Computed values

RbNa2Np2O7 (space group P-1) was studied in r2SCAN+U, where its calculated electronic band gap equals 1.7 eV.
tetragonal AgPb<sub>4</sub>O<sub>4</sub>Cl (space group P4/n) was studied in DFT-HSE06, where its calculated electronic band gap equals 3.0 eV.